DFT results

| crystal | space group | method | D(E) averaged from about 0.4 eV below to about 0.4 eV above E$_F$ [states/eV per atom] |
|---|---|---|---|
| Zr$_3$C$_2$ | No. 166 | r²SCAN | 0.500 |